Calculated properties

r2SCAN+rVV10 predicts that the etch step *Al + *OH + HCl(g) → *Al-Cl + H2O(g) (HCl turning OH into H2O; once the site has reacted with 1 HCl) on clean α-Al2O3(1-102) surface (1.22 nm² cell) (remark: the saddle covers only a later part of the step) has a Al-Cl distance at the transition state (a bond that the reaction forms) of 2.58 Å, a O-H distance at the transition state (a bond that the reaction forms) of 2.03 Å, a chlorine–hydrogen separation in the transition state for the bond that breaks of 1.31 Å, a O-Al distance at the transition state (a bond that the reaction breaks, shortest of 3) of 1.82 Å and a O-Al distance at the transition state (a bond that the reaction breaks, longest of 3) of 2.48 Å.